Simulation summary

Crystal & Space group & Theory & Average volume per atom [Å^3/atom] \\
\hline
orthorhombic ordered GaP$_{0.5}$As$_{0.5}$ & Pmc2$_1$ & GAM & 22.7 \\